## ZnAlON (space group Pmc2_1)
r2SCAN results
linear pressure coefficient of Eg: 26.3 meV/GPa
calculated volume deformation potential of the band gap aV: -4.53 eV
calculated V(∂Eg^dir/∂V): -4.87 eV
K: 172 GPa

## RbPuTe2 (space group P6_3/mmc)
r2SCAN+rVV10 results
density-of-states mass of conduction electrons: 14 mₑ
effective density of states for electrons at T = 300 K: 1.3e+21 cm^-3
splitting between the lowest CB and the next like-spin CB: 0.00 eV
E_CBM(opposite spin) − E_CBM: 1.20 eV
effective mass of a hole (m*h): 0.42 mₑ
valence band DOS mass: 0.55 mₑ

## YScPdAg (space group P4mm)
r2SCAN results
shear modulus G: 27.2 GPa
Young's modulus: 74.3 GPa
negative ratio of transverse to axial strain: 0.36
volumetric mass density: 6.98 g/cm³
K: 91.5 GPa
universal anisotropy: 0.25

## Fe3W(PO4)6 (space group R3)
r2SCAN+U results
magnetic moment per atom: 0.24 Bohr magnetons per atom

## C13H13Cl3N2OPt (space group P-1)
r2SCAN+rVV10 results
atomic volume: 11.0 Å³/atom

## Mg2CuGe2 (space group C2/m)
r2SCAN results
shear modulus G: 23.7 GPa
Young's modulus: 64.4 GPa
negative ratio of transverse to axial strain: 0.36
volumetric mass density: 4.87 g/cm³
K: 74.1 GPa
universal anisotropy: 5.9

## La4Bi2SeS (space group Imma)
r2SCAN+rVV10 results
average partial charge on lanthanum by Bader partitioning: 1.55 e
average partial charge on bismuth by Bader partitioning: -1.57 e
average partial charge on selenium by Bader partitioning: -1.50 e
average partial charge on sulfur by Bader partitioning: -1.54 e

## Rh2CuInB (space group P4/mmm)
r2SCAN results
absolute value of eQV_zz/h at the boron nucleus: 0.720 MHz
maximum boron nuclear quadrupole resonance (NQR) frequency: 0.360 MHz

## Li2Mn2CrO6 (space group P2_1)
r2SCAN+U results
average partial charge on lithium by Bader partitioning: 0.91 e
average partial charge on manganese by Bader partitioning: 1.87 e
average partial charge on chromium by Bader partitioning: 1.85 e
average partial charge on oxygen by Bader partitioning: -1.24 e

## NaAc2WO6 (space group R-3)
r2SCAN+U results
electric field gradient (EFG) Vzz at sodium nuclei: 0.84 ×10²¹ V/m²
electric field gradient asymmetry η at the sodium nucleus: 0.00
absolute value of eQV_zz/h at the sodium nucleus: 2.10 MHz
maximum sodium nuclear quadrupole resonance (NQR) frequency: 1.05 MHz
electric field gradient (EFG) Vzz at actinium nuclei: 22.6 ×10²¹ V/m²
electric field gradient asymmetry η at the actinium nucleus: 0.00

## HfNi4Al3 (space group R-3m)
r2SCAN results
g(EF): 0.53 per eV per atom

## AgAuZn3 (space group Cmcm)
r2SCAN results
N(EF) with SOC: 0.26 per eV per atom

## Ba4Te3Se (space group Cmmm)
r2SCAN+rVV10 results
linear pressure coefficient of Eg: -55.8 meV/GPa
calculated volume deformation potential of the band gap aV: 1.90 eV
calculated V(∂Eg^dir/∂V): 1.90 eV
K: 34.1 GPa

## Fe2NiAl (space group P4/mmm)
r2SCAN results
real permittivity ε′ at 633 nm: -6.2
ε″(633 nm): 17

## Ti5CoAs2 (space group I4/mcm)
r2SCAN results
atomic volume: 15.3 Å³/atom

## Au3Zn2Ga2 (space group C2/m)
r2SCAN results
Au 5d orbital occupancy per atom: 9.7
DOS-weighted average of E − EF over occupied Au 5d states: -5.42 eV
Zn 3d orbital occupancy per atom: 10
DOS-weighted average of E − EF over occupied Zn 3d states: -7.91 eV
Ga 4s orbital occupancy per atom: 1.4
DOS-weighted average of E − EF over occupied Ga 4s states: -6.66 eV

## AgScTiS4 (space group Imma)
r2SCAN results
B0: 79 GPa

## Pd14CuSb (space group Amm2)
r2SCAN results
NN Pd–Cu separation: 2.70 Å
NN Pd–Sb separation: 2.70 Å
distance between nearest palladium atoms: 2.73 Å

## Nb9Te2S3 (space group P21/m)
r2SCAN results
calculated energy band gap: 0.00 eV

## NH4LiPO3F (space group P21/c)
r2SCAN+rVV10 results
ratio of bulk modulus to shear modulus: 2.36
longitudinal sound velocity: 5.85 km/s
transverse elastic wave velocity vt: 3.04 km/s
average speed of sound: 3.40 km/s
ΘD: 494 K
minimal lattice thermal conductivity (k_min): 1.6 W/m·K

## Ti3Sn5S12 (space group Pm)
r2SCAN+rVV10 results
calculated energy band gap: 0.47 eV

## CuAmW2O8 (space group P-1)
r2SCAN results
atomic volume: 13.2 Å³/atom

## Mg2ZnAl (space group Cm)
r2SCAN results
ε2^inter(0.5 eV): 130
ε2^inter(0.75 eV): 74
ε2^inter(1 eV): 57
ε2^inter(1.25 eV): 52
ε2^inter(1.5 eV): 39
ε2^inter(2 eV): 17

## Y2Au2Ga3 (space group C2/m)
r2SCAN results
Ga 4p orbital occupancy per atom: 2.4
DOS-weighted average of E − EF over occupied Ga 4p states: -3.25 eV